According to rVV10, a sheet of SbTeBr (P3m1) (1 layer) (remark: doubtful) has an EA of 5.15 eV.

At the LDA level, the (10-11) surface of ilmenite-type calcium tin oxide (film thickness 4.5 Å) shows an EA of 2.47 eV.

At the BEEF-vdW level, a 2D sheet of Pt5 Se9 Te1 (Cm, No. 8) (1-layer slab) (remark: doubtful) shows an EA of 4.66 eV.

According to SCAN+rVV10, the (010) surface of InGaTe3 (Cc) (12.8 Å film) has an EA of 4.30 eV.

At the PBEsol level, the (11-20) surface of K1 Li1 S1 (P63/mmc, No. 194) (film thickness 8.3 Å) shows an EA of 1.78 eV.

According to mTASK, a (010) film of HCdOF (about 11 Å thick (on the ordered crystal's own axes), with Br for the outermost F) has an EA of 3.52 eV.

At the HISS+SOC level, a 2D sheet of Mg1 Mo1 O6 Te1 (P21212, No. 18) (2L) shows an EA of 4.62 eV.

At the HSE06 level, the (010) surface of LaNbO4 (lanthanum orthoniobate) (Cmc21, No. 36) (film thickness 14.6 Å) shows an EA of 2.67 eV.